DFT results

Compound, Space group, Case, Functional, Ionization potential (IP) [eV]
AgVF6(100), "C2/m, No. 12", 11.8 Å thick layer, GGA-PBEsol, 7.44
CsVSSe2(100), "P-1, No. 2", 10.9 Å thick layer, GGA-PBEsol, 3.94